orthorhombic HfS2 (hafnium(IV) sulfide) (Pbcn, #60) by DFT (PBEsol) → atomic volume 21.3 Å³/atom
hexagonal Cu2ScMg (P63/mmc, #194) by DFT (PBEsol) → single-crystal elastic constant C33 163.7 GPa, single-crystal elastic constant C44 33.35 GPa, ν (Hill average) 0.320, polycrystalline longitudinal elastic wave velocity vl 5.196 km s⁻¹, transverse wave speed cT in a polycrystalline solid 2.673 km s⁻¹, θD from elastic constants 352.0 K
trigonal SnAgKF6 (P312, #149) by mTASK → conduction-band effective mass 0.88 m_0
trigonal ordered MgS0.5Te0.5 (P3m1, #156) by DFT (PBEsol) → lowest ω_opt(Γ) (< 0 if imaginary) 22.68 1/cm
monoclinic ordered Hg0.25Zn0.75S0.25Se0.75 (Cm, #8) by DFT (PBEsol) → transverse wave speed cT in a polycrystalline solid 2.039 km s⁻¹, θD from elastic constants 239.5 K
B1 baria, under biaxial strain of +0.5% in the (110) plane by DD-r²SCANH → theoretical energy band gap 4.18 eV [lab value: unstrained BaO (Fm-3m): band gap 4.2 eV (single crystal)]
triclinic AlGaZnS3O (P1, #1) by SevenNet-0 (machine-learned potential) → Hill-averaged shear modulus GH 25.81 GPa, modulus of elasticity (Hill average) 66.21 GPa, highest phonon frequency at q = 0 for the cell used in the calculation 652.6 1/cm, E_mix (ref. ZnGaAlS4 and ZnGaAlO4, both I-4) 49.33 meV/atom, ν (Hill average) 0.283, polycrystalline longitudinal elastic wave velocity vl 5.045 km s⁻¹
tetragonal ordered Sr0.5Ca0.5F2 (I41/amd, #141) by HSE06 hybrid DFT → atomic volume 15.0 Å³/atom